{"formula": "MgIr2Ga2", "sg": "P4/mbm", "xc": "r2SCAN meta-GGA", "remark": "elastically unstable", "C11 [GPa]": 162, "C12 [GPa]": 253, "C13 [GPa]": 104, "C33 [GPa]": 399, "C44 [GPa]": 83.2, "C66 [GPa]": 31.6}
{"formula": "C16H14ClNO3S", "sg": "P1", "xc": "r2SCAN+rVV10", "C24 [GPa]": -2.6, "C25 [GPa]": 0.1, "C26 [GPa]": -3.0, "C34 [GPa]": -0.6, "C35 [GPa]": 3.4, "C36 [GPa]": -1.6}
{"formula": "Al2CO", "sg": "Pna2_1", "xc": "r2SCAN meta-GGA", "C11 [GPa]": 320, "C12 [GPa]": 100, "C13 [GPa]": 110, "C22 [GPa]": 312, "C23 [GPa]": 81.2, "C33 [GPa]": 277}
{"formula": "Zn2(O2)F4", "sg": "C2/m", "xc": "r2SCAN+rVV10", "C44 [GPa]": 27.3, "C55 [GPa]": 5.8, "C66 [GPa]": 2.1, "C15 [GPa]": 0.2, "C25 [GPa]": 3.9, "C35 [GPa]": 13.4}
{"formula": "Zr2GaSi", "sg": "P2_1/m", "xc": "r2SCAN meta-GGA", "C46 [GPa]": 27.7}
{"formula": "TaSi", "sg": "Immm", "xc": "r2SCAN meta-GGA", "C11 [GPa]": 240, "C12 [GPa]": 108, "C13 [GPa]": 122, "C22 [GPa]": 342, "C23 [GPa]": 140, "C33 [GPa]": 464}
{"formula": "Ru2SnP", "sg": "Pmmn", "xc": "r2SCAN meta-GGA", "C11 [GPa]": 219, "C12 [GPa]": 119, "C13 [GPa]": 170, "C22 [GPa]": 384, "C23 [GPa]": 97.1, "C33 [GPa]": 272}
{"formula": "Bi2MgSnO6", "sg": "P2_1/c", "xc": "r2SCAN meta-GGA", "C44 [GPa]": 90.9, "C55 [GPa]": 80.6, "C66 [GPa]": 56.4, "C15 [GPa]": 1.2, "C25 [GPa]": 0.9, "C35 [GPa]": -2.7}
{"formula": "HfTi2TaN4", "sg": "P2/m", "xc": "r2SCAN meta-GGA", "C46 [GPa]": 50.5}
{"formula": "LaY5P6", "sg": "C2/m", "xc": "r2SCAN meta-GGA", "C11 [GPa]": 163, "C12 [GPa]": 43.1, "C13 [GPa]": 54.5, "C22 [GPa]": 163, "C23 [GPa]": 54.8, "C33 [GPa]": 151}
{"formula": "ZnAl2Te2Se2", "sg": "P1", "xc": "r2SCAN+rVV10", "C11 [GPa]": 59.5, "C12 [GPa]": 29.6, "C13 [GPa]": 33.4, "C22 [GPa]": 61.5, "C23 [GPa]": 32.5, "C33 [GPa]": 64.7}
{"formula": "BaNbF7", "sg": "P2_1/m", "xc": "r2SCAN meta-GGA", "C46 [GPa]": -7.3}
{"formula": "C16H16CdO10S", "sg": "C2", "xc": "r2SCAN+rVV10", "C11 [GPa]": 40.6, "C12 [GPa]": 14.2, "C13 [GPa]": 11.7, "C22 [GPa]": 24.0, "C23 [GPa]": 15.3, "C33 [GPa]": 25.7}
{"formula": "Sc6MgCo2", "sg": "Immm", "xc": "r2SCAN meta-GGA", "C44 [GPa]": 29.8, "C55 [GPa]": 23.1, "C66 [GPa]": 38.8}
{"formula": "Y2Ru2B2C", "sg": "C2/m", "xc": "r2SCAN meta-GGA", "C11 [GPa]": 282, "C12 [GPa]": 85.4, "C13 [GPa]": 83.3, "C22 [GPa]": 223, "C23 [GPa]": 87.0, "C33 [GPa]": 237}
{"formula": "C16H26Co2O4P2", "sg": "P-1", "xc": "r2SCAN+rVV10", "C44 [GPa]": 6.4, "C55 [GPa]": 6.9, "C66 [GPa]": 6.4, "C14 [GPa]": -0.8, "C15 [GPa]": 1.4, "C16 [GPa]": -0.8}
{"formula": "CuAu-ordered InGaSb2", "xc": "r2SCAN+rVV10", "C11 [GPa]": 90.9, "C12 [GPa]": 20.5, "C13 [GPa]": 37.8, "C33 [GPa]": 76.3, "C44 [GPa]": 34.8, "C66 [GPa]": 18.6}
{"formula": "La2Zr2O7", "sg": "C2/m", "xc": "r2SCAN meta-GGA", "C46 [GPa]": 19.4}
{"formula": "Mn24Co5", "sg": "P1", "xc": "r2SCAN meta-GGA", "C45 [GPa]": -19.6, "C46 [GPa]": -1.0, "C56 [GPa]": 2.1}
{"formula": "NaInMo2O8", "sg": "P-1", "xc": "r2SCAN meta-GGA", "C45 [GPa]": -3.6, "C46 [GPa]": 0.6, "C56 [GPa]": 0.3}
{"formula": "Sr5Si7", "sg": "P-62m", "xc": "r2SCAN meta-GGA", "C11 [GPa]": 101, "C12 [GPa]": 30.6, "C13 [GPa]": 26.5, "C33 [GPa]": 112, "C44 [GPa]": 23.9}
{"formula": "LaPd4Ag", "sg": "F-43m", "xc": "r2SCAN meta-GGA", "C11 [GPa]": 170, "C12 [GPa]": 104, "C44 [GPa]": 46.4}
{"formula": "Ag2Al13", "sg": "P-1", "xc": "r2SCAN meta-GGA", "C45 [GPa]": -2.2, "C46 [GPa]": -1.5, "C56 [GPa]": 0.8}
{"formula": "Sm2Fe3Si5", "sg": "P4/mnc", "xc": "r2SCAN meta-GGA", "C11 [GPa]": 272, "C12 [GPa]": 42.9, "C13 [GPa]": 71.4, "C33 [GPa]": 201, "C44 [GPa]": 108, "C66 [GPa]": 97.1}